Computed values

Task: estimate the DFT (r2SCAN) result for the scandium platinum germanide ScPt2Ge [No. 194].
Answer: scandium 3d occupation number per atom 1.7, band center ε_3d − EF of occupied Sc states -2.54 eV, platinum 5d occupation number per atom 9.0, band center ε_5d − EF of occupied Pt states -3.77 eV, germanium 4s occupation number per atom 1.5 and band center ε_4s − EF of occupied Ge states -9.43 eV

Task: estimate the DFT (r2SCAN) result for ordered Ag3In0.2Al0.8 [No. 123].
Answer: aluminum 3p occupation number per atom 2.6 and band center ε_3p − EF of occupied Al states -3.49 eV

Q: What does r2SCAN+rVV10 give for C5H5BF4KNO [No. 57]?
A: The oxygen 2p occupation number per atom is 5.1, the band center ε_2p − E_VBM of occupied O states is -3.37 eV, the nitrogen 2p occupation number per atom is 3.6, the band center ε_2p − E_VBM of occupied N states is -3.52 eV, the hydrogen 1s occupation number per atom is 0.6 and the band center ε_1s − E_VBM of occupied H states is -5.77 eV.

Task: estimate the DFT (r2SCAN) result for YbIr6Si4 [P-6m2].
Answer: ytterbium 5d occupation number per atom 2.2, band center ε_5d − EF of occupied Yb states -4.26 eV, ytterbium 4f occupation number per atom 13.5, band center ε_4f − EF of occupied Yb states -0.88 eV, iridium 5d occupation number per atom 8.1 and band center ε_5d − EF of occupied Ir states -3.52 eV

Task: estimate the DFT (r2SCAN) result for Ba5Sn2 [Ibam].
Answer: barium 5p occupation number per atom 6.0, band center ε_5p − EF of occupied Ba states -14.52 eV, tin 5s occupation number per atom 1.7, band center ε_5s − EF of occupied Sn states -6.59 eV, tin 5p occupation number per atom 4.3 and band center ε_5p − EF of occupied Sn states -1.26 eV

Task: estimate the DFT (r2SCAN) result for L12 Pt3Ag [No. 221].
Answer: platinum 5d occupation number per atom 9.0, band center ε_5d − EF of occupied Pt states -3.03 eV, silver 4d occupation number per atom 9.8 and band center ε_4d − EF of occupied Ag states -4.47 eV

Q: What does DFT (r2SCAN) give for LaPdSn5 [P4/mmm]?
A: The tin 5s occupation number per atom is 1.5, the band center ε_5s − EF of occupied Sn states is -7.23 eV, the tin 5p occupation number per atom is 2.4 and the band center ε_5p − EF of occupied Sn states is -3.20 eV.

Q: What does DFT (r2SCAN) give for Y2CuGa [P4/mmm]?
A: The gallium 4p occupation number per atom is 2.3 and the band center ε_4p − EF of occupied Ga states is -1.90 eV.

Q: What does DFT (r2SCAN) give for the cerium magnesium palladium phosphide CeMgPd5P2 [No. 123]?
A: The phosphorus 3p occupation number per atom is 3.5 and the band center ε_3p − EF of occupied P states is -4.87 eV.

Task: estimate the r2SCAN+rVV10 result for C9H5CrNO4 [P21/c].
Answer: nitrogen 2p occupation number per atom 3.5, band center ε_2p − E_VBM of occupied N states -5.46 eV, hydrogen 1s occupation number per atom 0.7, band center ε_1s − E_VBM of occupied H states -6.65 eV, chromium 3d occupation number per atom 5.1 and band center ε_3d − E_VBM of occupied Cr states -1.80 eV

Q: What does r2SCAN+rVV10 give for C14H8BrFe2NO6S2 [No. 2]?
A: The bromine 4p occupation number per atom is 5.0 and the band center ε_4p − E_VBM of occupied Br states is -2.97 eV.

Q: What does DFT (r2SCAN) give for brannerite-type CuV2O6 [C2/m]?
A: The copper 3d occupation number per atom is 9.1, the band center ε_3d − E_VBM of occupied Cu states is -2.00 eV, the vanadium 3d occupation number per atom is 2.9, the band center ε_3d − E_VBM of occupied V states is -3.83 eV, the oxygen 2p occupation number per atom is 4.8 and the band center ε_2p − E_VBM of occupied O states is -3.05 eV.

Task: estimate the DFT (r2SCAN) result for K2CdPb intermetallic [No. 63].
Answer: lead 6p occupation number per atom 3.9 and band center ε_6p − E_VBM of occupied Pb states -1.10 eV

Task: estimate the DFT (r2SCAN) result for RhSbO4 [No. 109].
Answer: rhodium 4d occupation number per atom 7.2, band center ε_4d − E_VBM of occupied Rh states -2.71 eV, antimony 5s occupation number per atom 0.7, band center ε_5s − E_VBM of occupied Sb states -9.98 eV, antimony 5p occupation number per atom 1.1 and band center ε_5p − E_VBM of occupied Sb states -6.98 eV

Q: What does r2SCAN+rVV10 give for Ba4GeI3 [No. 13]?
A: The barium 5p occupation number per atom is 6.0, the band center ε_5p − EF of occupied Ba states is -14.77 eV, the germanium 4s occupation number per atom is 1.7, the band center ε_4s − EF of occupied Ge states is -7.32 eV, the germanium 4p occupation number per atom is 4.4 and the band center ε_4p − EF of occupied Ge states is -1.12 eV.

Q: What does r2SCAN+rVV10 give for WTeSe [P-6m2]?
A: The tungsten 5d occupation number per atom is 5.1, the band center ε_5d − E_VBM of occupied W states is -2.92 eV, the tellurium 5s occupation number per atom is 1.8, the band center ε_5s − E_VBM of occupied Te states is -11.38 eV, the tellurium 5p occupation number per atom is 4.1 and the band center ε_5p − E_VBM of occupied Te states is -3.31 eV.